Calculated properties

Compound & Space group & System & Theory & ⁶⁹Ga quadrupole coupling constant [MHz] & Local spin population from Voronoi analysis [electrons] \\
\hline
wurtzite gallium nitride & P6₃mc & Ge_{Ga}–Li_{Ga} pair, charge +1, spin 1, about C1 symmetry, nucleus: Ga with 4 N at 1.93 to 1.95 Å, 3.88 Å from the atom with the most spin & r2SCAN on HSE06 geometries & 11.8 & -0.005 \\